According to MACE-MPA-0 (machine-learned potential), AlLuY₂O (space group P4/mmm) has a bulk modulus B of 78 GPa.